r²SCAN predicts that La2Ce4O11 in C2/m has a modulus of rigidity of 66 GPa and a modulus of elasticity of 174 GPa. r²SCAN gives Rb<sub>2</sub>Ba<sub>22</sub>Si<sub>8</sub>O<sub>39</sub> in P4/m a modulus of rigidity of 33 GPa and a modulus of elasticity of 87 GPa. r²SCAN+U predicts that Ni<sub>16</sub>MnSi<sub>7</sub>O<sub>32</sub> in P-42m has a modulus of rigidity of 100 GPa and a modulus of elasticity of 261 GPa. r²SCAN predicts that NbCo<sub>4</sub>P<sub>2</sub> in P4<sub>2</sub>/mnm has a modulus of rigidity of 113 GPa and a modulus of elasticity of 290 GPa. r²SCAN gives BaTaSe<sub>3</sub> in P6<sub>3</sub>/mmc a modulus of rigidity of 10 GPa and a modulus of elasticity of 29 GPa. r²SCAN predicts that SrLaCuS<sub>3</sub> in Pnma has a modulus of rigidity of 37 GPa and a modulus of elasticity of 94 GPa. r²SCAN+U gives Ga3CrO6 in P-4m2 a modulus of rigidity of 84 GPa and a modulus of elasticity of 218 GPa. r²SCAN gives Sc<sub>6</sub>UN<sub>8</sub> in Fm-3m a modulus of rigidity of 115 GPa and a modulus of elasticity of 284 GPa.